According to HSE06@PBE, the (010) facet of GaBO2S (space group No. 46) (9.0 Å film) has an electron affinity of 4.86 eV.
According to PW91, the (001) facet of nickel monoaluminide (NiAl) (space group No. 198) (11.6 Å film) has a surface energy of 1.72 J/m2.